Computed values

compound  space group  case  functional  remark  result
HfSiO4  I41/amd  H_O  DD-RSH-CAM  this charge state isn't settled  minimum H–Hf interatomic distance in charge state -2 1.85 Å; H dopant offset from the lattice site at q = -2 1.08 Å; minimum H–Si interatomic distance in charge state -3 1.78 Å; H dopant offset from the lattice site at q = -3 1.09 Å
non-crystalline In-Ga oxide of metal composition In:Ga = 1:1  -  Ga atom (bonded to 4 O; to 5 O without the defect; 3.62 Å from the defect) at an O vacancy holding two H (charge +2; as one H on metal and a hydroxyl; the missing O was bonded to 1 In and 2 Ga; nearest metals Ga at 1.8 Å, Ga at 1.9 Å, In at 2.4 Å, Ga at 3.4 Å and In at 3.8 Å)  HSE06 on r²SCAN geometries  such values missed their lab check; a learned potential made the glass  ⁷¹Ga quadrupole coupling C_Q (eQV_zz/h) 14.1 MHz
bixbyite In2O3  Ia-3  vacancy of In, on the In site with 6 O neighbours at a mean 2.19 Å, net spin 2 μB at charge +1 and 1 μB at charge 0  r²SCAN + one-dimensional multiphonon theory with HSE06 coupling  the same atoms are lower as another defect; the host also self-traps holes; such values missed their lab check badly, and real capture can be far faster  σ_p (direct multiphonon, 300 K, q = 0) 6.9e-16 cm²
tellurium-alloyed rutile TiO2 containing 1 Te in place of Ti per 8 formula units  -  stress-free, space group Cm, the ideal rutile cell's axes a ≤ b  r²SCAN+rVV10  not checked against measurements; functionals disagree on whether it's polar; the cell is polar, so this may be a frozen ferroelectric's response; undoped rutile TiO2 comes out much too soft; includes local shifts around the defects  ionic polarization calculated from formal charges 3.3 μC cm⁻²
lutetium silicide (LuSi)  Cmcm  Si_i  r2SCAN  not checked against measurements  migration volume ΔV_m along [001] 6.4 Å³; effective attempt frequency from the Vineyard formula, c direction 3.9 THz; magnitude of the imaginary frequency at the saddle point along c 2.1 THz
cobalt silicide (CoSi)  P213  C randomly substituted for Si, defect-to-lattice-site ratio 6.2:100, corresponding to 12% of the silicon positions  r²SCAN on PBEsol geometries  -  DOS at E_F 0.22 states/(eV atom)
Si  -  Ga_Si-Fe_i associate, charge +1, spin 2, about Cs symmetry, nucleus: Ga with 4 Si at 2.34 to 2.49 Å and 1 Fe at 2.43 Å, part of the defect, 2.43 Å from the atom with the most spin  DD-PBE0 on HSE06 geometries  -  atomic spin population (Voronoi partitioning) 0.095 electrons
α-Al2O3  R-3c  C_Al-O_i associate, in the q = -3 charge state  r2SCAN  -  QTAIM charge of a single Al atom 2.6 Å away from the defect centre 2.52 e; QTAIM charge of a single O atom 2.7 Å away from the defect centre -1.67 e; QTAIM charge of a single O atom 2.8 Å away from the defect centre -1.67 e; QTAIM charge of a single Al atom 2.9 Å away from the defect centre 2.51 e; QTAIM charge of a single O atom 3.0 Å away from the defect centre -1.64 e; QTAIM charge of a single Al atom 3.0 Å away from the defect centre 2.50 e
atomic I adsorbed on Al-terminated θ-CuAl2(001) precovered with 10.9 Al per nm²  -  in-plane cell area 1.46 nm²  rev-vdW-DF2  -  nearest surface Al distance from adsorbate I 2.67 Å
Ta(NH)I5 adsorbed on the N-terminated (10-11) surface of ε-TaN  -  -  rev-vdW-DF2  a pose with a barely broken bond is lower; some starts fell apart, so it may be short-lived  Bader charge on the adsorbate (net) -1.26 e; ΔΦ_ads at an area of 1.12 nm² per adsorbate 0.52 eV; top harmonic vibrational frequency of the adsorbed species 2969 1/cm
tetragonal-phase (P4mm) BaTiO3(001) with SrO-terminated SrRuO3(001) top and bottom contacts shorted together  -  25 cation layers, TiO2-terminated, cubic perovskite SrRuO3 strained to match the film, abrupt interfaces, single domain  LDA on r²SCAN+rVV10 geometries  not checked against measurements; a band edge is near the Fermi level in r2SCAN+rVV10, so carriers may spill into the film  E_z in the film (+z along the out-of-plane polarization) -1.7 MV/cm
oxidative attack of HO2⁻ on the Si–Si bond of the Si(SiH3)2(OH)–SiH3 cluster model of Si in water  -  1 further explicit water, etchant at 1 mol/L, multistep oxidation  ωB97M-V/SMD//B3LYP-D4  this method missed its lab check; the vibrations don't confirm a saddle; with so few waters the separated reactants lie too high, so the etchant seems too reactive  electronic energy of the second transition state relative to the separated reactants (Si-O forms, Si-Si breaks, O-O breaks and H transfer) -55.5 kJ/mol
the gas-phase reaction ScFCl2 → ScCl2 + F  -  -  PBE0-D3(BJ)  -  initial-state Sc-F bond length for the ligand that is lost 1.814 Å; total Mayer-Wiberg bond order to the leaving ligand 0.85; compliance-based force constant of the bond that breaks 385 N/m; q_Bader(LG), reactant (LG = leaving group) -0.70 e; ΔE_elec for dissociation into unrelaxed fragments 642 kJ/mol
monoclinic HfO2  -  Nb_Hf, N_defect = 1e20 cm^-3, charge state +1, free-carrier scattering omitted  PBEsol (partly with r²SCAN force constants) + T-matrix and Boltzmann transport  the same calculation in r2SCAN missed its lab check on dopants that give free carriers; the host's anharmonic force constants fit less well than usual  average mass-only phonon-defect scattering rate at 1.5 THz 0.28 ns⁻¹; average mass-only phonon-defect scattering rate at 2 THz 0.92 ns⁻¹; average mass-only phonon-defect scattering rate at 3 THz 6.1 ns⁻¹; average mass-only phonon-defect scattering rate at 4 THz 25 ns⁻¹; average mass-only phonon-defect scattering rate at 6 THz 39 ns⁻¹; average mass-only phonon-defect scattering rate at 8 THz 47 ns⁻¹
amorphous In-Ga-Zn-O (In:Ga:Zn = 4:1:1)  -  O atom (bonded to 2 Ga and 1 Zn; 2.48 Å from the defect) at an O vacancy holding one H (charge -1; as H on metal; the missing O was bonded to 1 In and 2 Ga; nearest metals Zn at 1.7 Å, In at 1.8 Å, In at 2.3 Å, In at 2.4 Å and Ga at 3.5 Å)  r2SCAN  such values missed their lab check; a learned potential made the glass; metals trap two of the electrons, and in HSE06 such forms are almost never as stable as charge +1  ¹⁷O C_Q 5.49 MHz; electric-field-gradient (EFG) asymmetry η 0.36
Mo(100) + 20.2 Cl/nm² (adsorbed on the bare surface)  -  reaction HCl(g) → Cl(surface) + 1/2 H2(g), surface area of 0.79 nm² per cell  rev-vdW-DF2//r²SCAN+rVV10  r2SCAN+rVV10 missed its lab check; a rebuilt layer, which a real surface needn't reach; its electronic state is in doubt; r2SCAN+rVV10's magnetism here may be an artefact  average reaction energy from zero to this coverage -0.94 eV